Computed values

crystal; system; method; remark; κ_l,avg (300 K) [W/mK]; κ_ph(300 K) perpendicular to the c axis [W/mK]; c-axis lattice thermal conductivity at 300 K [W/mK]; direction-averaged lattice contribution to the thermal conductivity at 300 K with every element isotopically pure [W/mK]; lab value
calcite-type magnesium carbonate; -1.5% biaxial strain in the (0001) plane; DFT (PBEsol); doubtful: differences from other cells or methods may come from unequal k-meshes, smearings or other settings; 16.99; 16.94; 17.09; 17.27; unstrained MgCO3 (magnesite, R-3c): thermal conductivity = 5.84 W/(m K) (293 K), thermal conductivity = 5.83 W/(m K) (polycrystal, 298 K, average over crystal orientations), thermal conductivity = 5.82 W/(m K) (298 K, natural)